We ran r²SCAN-L on V2ZrCaO8 (I-4m2) (element: O) and found that its mean shielding of ¹⁷O is -350 ppm and its spread of ¹⁷O's shielding between its sites is 2 ppm.

We ran r²SCAN-L on GaV3O9 (C2/c) (element: O) and found that its mean shielding of ¹⁷O is -402 ppm and its spread of ¹⁷O's shielding between its sites is 105 ppm.